Calculated properties

With r²SCAN+rVV10, we obtain for trisilylamine adsorbed on bare amorphous InGaZnO4 (intact molecule, surface coverage 0.86 nm^-2) (remark: one small patch, and a learned potential made the glass; at best metastable, as a reacted form is lower in r2SCAN+rVV10) a net Bader charge of the adsorbate of 0.23 e and a VL shift upon adsorption of -0.49 eV.